Computed values

With rev-vdW-DF2, we obtain for TiBrClI (P21/m) a ΔE_mix vs. Cmcm TiBr2I and Cmcm TiCl2I of -1.587 meV/atom.